Calculated properties

formula  symmetry  functional  shear modulus [GPa]  modulus of elasticity [GPa]
Cu2SO4  Fddd  r2SCAN+rVV10  24  66